Simulation summary

polar orthorhombic (Pca21) ZrO2 with Ti on 6.25% of the cation sites ((111) film at -2% biaxial strain, one quasi-random Zr30Ti2O64 cell) was studied in r²SCAN+rVV10, where its ρ equals 6.104 g/cm³ and its ω_eff of the polar phonons equals 313 cm-1.

the NiSi(010) slab with one N atom substituted at the Ni site 0.1 Å below its Ni/Si-terminated surface (axes b < a < c, N relaxes off the site) was studied in rev-vdW-DF2, where its N height above the topmost atoms of the clean surface equals 0.45 Å, its displacement Δr of N from its nominal lattice site equals 2.06 Å, its shortest d(N–Si) equals 1.70 Å, its net Bader charge of N equals -1.88 e and its maximum relaxation distance of any host atom equals 0.17 Å.

Within HSE06, interstitial hydrogen in amorphous indium zinc oxide (In:Zn = 5:1) (174-atom sample no. 3, Fermi level at the conduction band minimum, against ½H2) (remark: a learned potential made the glass; not checked against measurements; includes a lasting rearrangement of the glass) is found to have a formation energy of a hydroxyl with two nearby trapped electrons at the most stable site in charge state -1 of -0.73 eV.

copper-terminated C2/m CuAl(100) with an atomically flat, uncontaminated surface (cut with its top layer 0.14 Å above the next (Al) layer, primitive surface cell, cell with β = 125°) was studied in r²SCAN (remark: not checked against measurements), where its R_inter (fraction of electrons reflected into another band) equals 0.27.

Within RPBE ΔSCF on r²SCAN+rVV10 geometries, a C atom (in C2H5; bonded to 3 H and C, and to W of the surface; one of 2 alike) of reacted AlEt3 (split into C2H5Al (on W) and 2 × C2H5 (on W)) on clean (110) surface of tungsten (coverage 0.88 per nm²) (remark: not checked against measurements; other products may be lower) is found to have a core-level C 1s binding-energy shift (relative to C bonded to 3 H and C in gaseous AlEt3, after adding the adsorbate-free surface's work function) of -0.30 eV.

one Co atom adsorbed on clean p(2×2)-reconstructed Si(100) with asymmetric dimers was studied in r²SCAN+rVV10 (remark: the adatom is metastable, as it's lower once it enters or rearranges the surface; it lies within the top layers, so is no ordinary adatom), where its d(ad–Si), shortest, most stable site equals 2.21 Å, its perpendicular height over the clean surface's highest atom, in the most favorable site equals -0.66 Å, its Bader charge in the most favourable adsorption site equals -0.66 e and its absolute Hirshfeld spin moment of the adatom at its most stable site equals 0.16 μ_B.

Within r²SCAN, a vacancy of Si next to interstitial H in 4H-SiC (P63mc) (4H polytype, charge -3, Cs symmetry, atom: the defect's H, with 1 C as neighbours) (remark: further local modes may be missing) is found to have a largest principal self-force constant with all other atoms frozen of 29.6 eV/Å², an intermediate principal value of the onsite force-constant tensor Φ_ii (all other atoms clamped) of 3.40 eV/Å², a smallest eigenvalue of the on-site force-constant matrix with all other atoms held fixed of 3.31 eV/Å² and an E_ZP(H) − E_ZP(D) in the harmonic approximation of 84 meV.

Within GGA-PBEsol, anatase TiO2 with 2 Sc for Ti and 2 Ta for Ti in 8 formula units (lowest arrangement found, stress-free, space group P-1) (remark: not checked against measurements) is found to have a calculated electronic band gap of 2.24 eV.